Computed values

* Y2Fe2Ni15 (R-3m, #166), ion: Ni, by: vacancy, directions: 1: a learned potential (on structures that it relaxed and DFT didn't) migration barrier for Ni by vacancies along the easiest path, by a learned potential 0.96 eV